First-principles data

calcium pyrotantalate (Cmcm) was studied in DFT (r2SCAN), where its elastic tensor component C$_{11}$ equals 363 GPa, its elastic tensor component C$_{12}$ equals 70.3 GPa, its elastic tensor component C$_{13}$ equals 106 GPa, its elastic tensor component C$_{22}$ equals 229 GPa, its elastic tensor component C$_{23}$ equals 84.8 GPa and its elastic tensor component C$_{33}$ equals 265 GPa. Within DFT (r2SCAN), BaNbO(IO$_3$)$_5$ (Cc) is found to have an elastic tensor component C$_{46}$ of 0.0 GPa. Within DFT (r2SCAN), orthorhombic Zr$_7$Ni$_{10}$ (Cmce) is found to have an elastic tensor component C$_{44}$ of 54.2 GPa, an elastic tensor component C$_{55}$ of 45.7 GPa and an elastic tensor component C$_{66}$ of 39.5 GPa. Within DFT (r2SCAN), V$_2$MnFeIr$_2$Al$_2$ (P$\bar{4}$m2) is found to have an elastic tensor component C$_{11}$ of 397 GPa, an elastic tensor component C$_{12}$ of 122 GPa, an elastic tensor component C$_{13}$ of 163 GPa, an elastic tensor component C$_{33}$ of 368 GPa, an elastic tensor component C$_{44}$ of 138 GPa and an elastic tensor component C$_{66}$ of 94.0 GPa. Within r²SCAN+rVV10, La$_5$Te$_6$ (C2/m) is found to have an elastic tensor component C$_{11}$ of 77.8 GPa, an elastic tensor component C$_{12}$ of 21.8 GPa, an elastic tensor component C$_{13}$ of 36.2 GPa, an elastic tensor component C$_{22}$ of 77.0 GPa, an elastic tensor component C$_{23}$ of 35.8 GPa and an elastic tensor component C$_{33}$ of 63.3 GPa. DyNiGe$_2$ (Cmcm) was studied in DFT (r2SCAN), where its elastic tensor component C$_{11}$ equals 155 GPa, its elastic tensor component C$_{12}$ equals 83.7 GPa, its elastic tensor component C$_{13}$ equals 71.6 GPa, its elastic tensor component C$_{22}$ equals 176 GPa, its elastic tensor component C$_{23}$ equals 112 GPa and its elastic tensor component C$_{33}$ equals 156 GPa. MgTiCoIr (F$\bar{4}$3m) was studied in DFT (r2SCAN), where its elastic tensor component C$_{11}$ equals 239 GPa, its elastic tensor component C$_{12}$ equals 119 GPa and its elastic tensor component C$_{44}$ equals 92.2 GPa. Within DFT (r2SCAN), SrIrGa$_4$ (Pmma) is found to have an elastic tensor component C$_{11}$ of 123 GPa, an elastic tensor component C$_{12}$ of 68.4 GPa, an elastic tensor component C$_{13}$ of 38.2 GPa, an elastic tensor component C$_{22}$ of 134 GPa, an elastic tensor component C$_{23}$ of 47.1 GPa and an elastic tensor component C$_{33}$ of 101 GPa. Ba$_{20}$Ta$_8$O$_{39}$ (C2) was studied in DFT (r2SCAN), where its elastic tensor component C$_{11}$ equals 158 GPa, its elastic tensor component C$_{12}$ equals 70.2 GPa, its elastic tensor component C$_{13}$ equals 77.8 GPa, its elastic tensor component C$_{22}$ equals 124 GPa, its elastic tensor component C$_{23}$ equals 62.3 GPa and its elastic tensor component C$_{33}$ equals 174 GPa. Ti$_2$Co$_6$C (Fm$\bar{3}$m) was studied in DFT (r2SCAN), where its elastic tensor component C$_{11}$ equals 376 GPa, its elastic tensor component C$_{12}$ equals 178 GPa and its elastic tensor component C$_{44}$ equals 143 GPa. Cs$_2$Sn(IO$_3$)$_6$ (R$\bar{3}$) was studied in DFT (r2SCAN), where its elastic tensor component C$_{15}$ equals 2.7 GPa. Within r²SCAN+rVV10, SnClF (Pnma) is found to have an elastic tensor component C$_{44}$ of 12.7 GPa, an elastic tensor component C$_{55}$ of 4.8 GPa and an elastic tensor component C$_{66}$ of 17.1 GPa.